Simulation summary

MACE-MPA-0+D3(BJ) (machine-learned potential) predicts that Mo3SeS5 (#8) has a frequency of the lowest Γ-point optical mode (negative values denote imaginary frequencies) of 148.4 cm^-1.